{"formula": "LiNbO3-type MgTiO3", "sg": "R3c", "xc": "DFT (PBE)", "remark": "doubtful", "electron effective mass m* [m₀]": 1.92}
{"formula": "SnBiSbTe4", "case": "sheet, +3% uniaxial strain in its plane, at right angles to a shortest lattice vector, other dimensions held", "xc": "DFT (PBEsol)", "electron effective mass m* [m₀]": 0.11}
{"formula": "Se3Cl2", "sg": "P21/c", "xc": "SCAN", "electron effective mass m* [m₀]": 0.90}
{"formula": "LaBiAl2O6", "sg": "R32", "case": "-0.75% biaxial strain in the (0001) plane", "xc": "DFT (PBE)", "electron effective mass m* [m₀]": 0.33}
{"formula": "Sc2In2Al3N7", "sg": "R3m", "case": "-3% biaxial strain in the (0001) plane, other dimensions held", "xc": "DFT (r2SCAN)", "electron effective mass m* [m₀]": 0.55}
{"formula": "CaTiO3", "sg": "Pm-3m", "case": "on the lattice of PbTiO3", "xc": "DFT (r2SCAN)", "electron effective mass m* [m₀]": 0.63}
{"formula": "clinopyroxene MgGeO3", "case": "at 3 GPa", "xc": "TPSS", "electron effective mass m* [m₀]": 0.34}
{"formula": "Tl2TeO3", "sg": "C2/m", "xc": "DFT (PBE)", "electron effective mass m* [m₀]": 0.59}
{"formula": "Al5NP4", "sg": "Imm2", "case": "+0.8% uniaxial strain along [010]", "xc": "PBE+D3", "electron effective mass m* [m₀]": 0.43}
{"formula": "ScBiO2Se", "sg": "I4mm", "xc": "revPBE", "electron effective mass m* [m₀]": 0.32}
{"formula": "TaNbSb2O10", "sg": "Pm", "xc": "DFT (PBEsol)", "electron effective mass m* [m₀]": 0.53}
{"formula": "ScGe2SbTe5", "sg": "P3m1", "xc": "DFT (LDA)", "remark": "doubtful: the gap is so narrow that the bands may be inverted", "electron effective mass m* [m₀]": 0.43}
{"formula": "InVO4", "sg": "I41/a", "case": "on the lattice of YVO4", "xc": "DFT (r2SCAN)", "electron effective mass m* [m₀]": 1.12}
{"formula": "LuNbO4", "sg": "P-4m2", "case": "at 4 GPa", "xc": "DFT (r2SCAN)", "remark": "doubtful", "electron effective mass m* [m₀]": 0.67}
{"formula": "alpha-NaAlO2", "sg": "R-3m", "case": "-0.5% uniaxial strain along [1-100]", "xc": "DFT (PBE)", "electron effective mass m* [m₀]": 0.39}
{"formula": "LiZnPSe4", "sg": "I-4", "xc": "DFT (PBEsol)", "electron effective mass m* [m₀]": 0.99}